DFT results

With RPBE//r²SCAN+rVV10, we obtain for the etch step (*Si)2(*SiBr)SiBr + H2O(g) → (*Si)2SiBr(OH) + *SiHBr (H2O breaking the Si-Si dimer bond) on dimerized Si(100)-(2×1) with one terminal Si-Br bond per dimer atom (simulation box with 1.18 nm² in-plane area) (remark: r2SCAN+rVV10 missed its lab check on barriers) an E_act (adsorbed reactants → TS) of 1.94 eV and an effective barrier (largest energy rise from an earlier to a later state along the pathway) of 2.35 eV. With r²SCAN on HSE06 geometries, we obtain for the tungsten-hydrogen pair (W(Hf)–H(i)) in ordered Hf0.5Zr0.5O2 (Pc) (polar orthorhombic phase, Hf and Zr in alternate (001) planes, charge +1, spin 1, about C1 symmetry, nucleus: Zr with 7 O at 2.03 to 2.27 Å, 3.37 Å from the atom with the most spin) (remark: hardly checked against measurements for such a metal; the isotropic part is numerically unsure by about 3 MHz; the isotropic part lacks core polarization; in a test radical the isotropic part was over 25% off the all-electron value) an isotropic ⁹¹Zr HFCC of -6.74 MHz. Calculations on a single adatom of Mg at a step of type A (square microfacet) on Ir(111) with transition-state theory on r²SCAN+rVV10 (remark: this method missed its lab check on barriers; only a scale, as the barrier is under 3 kT) yield a k_terrace per path for hopping (T = 250 °C) of 2e+11 s⁻¹ and a k_terrace per path for hopping (T = 400 °C) of 3.7e+11 s⁻¹. With r²SCAN ΔSCF on r²SCAN+rVV10 geometries, we obtain for a P atom (in ClOP; bonded to O and Cl, and to 2 O of the surface) of the adsorbed product of the step O-H* + O-POCl2* → (O)2POCl* + HCl (earlier: POCl3 binds at O-H and loses Cl as HCl) on amorphous SiO2 with 4.1 OH groups/nm² (adsorption density 0.69 nm⁻²) (remark: not checked against measurements; one small patch, and a learned potential made the glass; the surface is metastable, as it has a lower form; the product may have lower forms) a P 2p3/2 XPS chemical shift with respect to P bound to O and 3 Cl in gas-phase POCl3 of -0.27 eV, an initial-state contribution to the P 2p3/2 XPS shift relative to P bonded to O and 3 Cl in the isolated POCl3 molecule of 0.16 eV and a final-state part of the P 2p3/2 XPS binding-energy shift relative to P bonded to O and 3 Cl in isolated POCl3 of -0.43 eV.